Simulation summary

Formula, Symmetry, Case, Theory, Work function φ [eV]
Y-Ir compound Y4Ir3, "I4/mmm, #139", (001)-oriented surface, r2SCAN, 3.68
Mn-Rh-Pd-Ga compound MnRhPdGa, "P21/m, #11", (100)-oriented surface, r2SCAN, 4.69